crystal  space group  system  method  remark  result  measured
KLu2NbO6  C2/m  -  PBEsol  without LO-TO splitting  ω$_{max}$(Γ) 788 cm^-1  -
In6AlAs7  I-4m2  -  r²SCAN  -  crystal density 5.329 g/cm3; mean distance to the closest neighbouring atom 2.607 Å; cell length a 4.276 Å; unit cell dimension c 42.28 Å; mean bond length between the As site and its 4 nearest neighbours 2.618 Å  -
PbZn$_{4}$S$_{2}$Se$_{3}$  R3m, No. 160  -  LDA  -  average volume per atom 23 Å³ per atom  -
barium phosphide  P-3m1, No. 164  -  WC  doubtful: it includes the strain energy of another functional's geometry  formation energy from the elements -1.0 eV per atom  Ba3P2 (phase not stated): formation enthalpy = -118 kcal/mol (298 K)
RbAu$_{2}$AsSe$_{4}$  I222, No. 23  at p = 1.5 GPa  PBEsol  -  average volume per atom 27 Å³ per atom  -
manganese carbodiimide  P-6m2, No. 187  with the lattice vectors of FeCN$_{2}$  PBEsol  -  DOS within ~0.4 eV of E$_{F}$ 0.472 states/eV per atom; maximum phonon frequency at Γ (simulation cell) 1979 cm^-1; max. atomic spin moment m$_{s}$ 3.304 μB  -
TaWNb2P4  Fmm2  -  PBEsol  -  lowest Γ-point phonon frequency excluding acoustic modes (imaginary reported as negative) 118.9 cm^-1; electron-phonon coupling constant λ 0.192; conduction-electron mean free path at 300 K 12.43 nm  -
Ca2SeF2  Fmmm  -  r2SCAN+SOC  -  average volume per atom 17 Å³ per atom  -
ordered Sr$_{0.5}$Ca$_{0.5}$O$_{2}$  C2, No. 5  -  r²SCAN  -  calculated bandgap energy 3.6 eV  -
CdZn$_{2}$SSe$_{2}$  Imm2, No. 44  -  r²SCAN  -  crystal density 5.091 g/cm3; mean distance to the closest neighbouring atom 2.441 Å; cell length a 4.022 Å; b 4.051 Å; unit cell dimension c 17.34 Å; mean bond length between the Cd site and its 4 nearest neighbours 2.586 Å  -
Si4GeSn3  Pmm2  -0.8% biaxial strain in the (010) plane  HSE06  -  lowest Γ-point phonon frequency excluding acoustic modes (imaginary reported as negative) 68.88 cm^-1  -
RbCaH$_{2}$F  P4/mmm, No. 123  -  r²SCAN  -  lowest Γ-point phonon frequency excluding acoustic modes (imaginary reported as negative) 71.97 cm^-1  -
CaTlInBr$_{4}$  Cm, No. 8  -  GW (G0W0 from HSE06)  -  calculated bandgap energy 4.6 eV  -
InGa3P4  P3m1  -  HSE12  -  calculated E$_{g}$ (direct) 1.998 eV  -
SrVP$_{2}$O$_{8}$  C2/m, No. 12  -  r2SCAN+D3(BJ)-ATM  -  formation energy from the elements -2.8 eV per atom  -
strontium arsenide  P-3m1, No. 164  -  PET-OMAD-S (machine-learned potential)  -  average volume per atom 32 Å³ per atom  -
WPtAg  P4/nmm  +2.4% biaxial strain in the (001) plane  EAM (force field)  -  lowest Γ-point phonon frequency excluding acoustic modes (imaginary reported as negative) 50.62 cm^-1  -
RbMg$_{2}$BO$_{3}$Br$_{2}$  R32, No. 155  -  LDA  -  formation energy from the elements -2.4 eV per atom  -
In$_{2}$Al$_{3}$P$_{3}$Sb$_{2}$  R3m, No. 160  -  r²SCAN  doubtful: the gap is so narrow that the bands may be inverted  effective mass of electrons 0.14 m0  -
ordered W$_{2}$Al$_{0.25}$Ga$_{0.75}$  Immm, No. 71  -  PET-MAD-S 1.6 (machine-learned potential)  -  formation energy from the elements 0.1 eV per atom  -
Ti$_{3}$C  Immm, No. 71  -  PBEsol  -  formation energy from the elements -0.5 eV per atom  -
nickel germanate  Fd-3m, No. 227  (001) plane strained biaxially by -2%  mTASK  -  magnetic moment 0.6 μ_B/atom  -
strontium disulfide  C2/c, No. 15  -  r²SCAN  -  static ε$_{r}$ 9  -
HfTiWSi6  P2  -  PET-OMAD-S (machine-learned potential)  -  lowest Γ-point phonon frequency excluding acoustic modes (imaginary reported as negative) 113.6 cm^-1  -
Nb2Ni3RhAl6  I4mm  at 5 GPa  r2SCAN+rVV10  -  average volume per atom 13 Å³ per atom  -
Cd$_{2}$Hg$_{2}$SeS$_{2}$Te  Pm, No. 6  ε_[010] = +1%, uniaxial  Stillinger-Weber (force field)  without LO-TO splitting  ω$_{max}$(Γ) 354 cm^-1  -
Co4Ni  Immm  -  MS0  doubtful: it includes the strain energy of another functional's geometry  formation energy from the elements -0.2 eV per atom  -
Mg$_{2}$HfO$_{4}$  Pbam, No. 55  -  PBEsol  -  average volume per atom 11 Å³ per atom  -
AlIn3N2PAs  P1  -2% uniaxial strain along [001]  r²SCAN  without LO-TO splitting  ω$_{max}$(Γ) 664 cm^-1  -
MgGa$_{2}$Se$_{3}$Te  P1, No. 1  -  vdW-DF2  -  formation energy from the elements -0.8 eV per atom  -
SrLaZr$_{2}$O$_{6}$  I-42m, No. 121  -  r2SCAN-L  -  average volume per atom 14 Å³ per atom  -
ZrSi$_{2}$O$_{6}$  P-31m, No. 162  -  rigid-ion Morse (force field)  without LO-TO splitting  ω$_{max}$(Γ) 967 cm^-1  -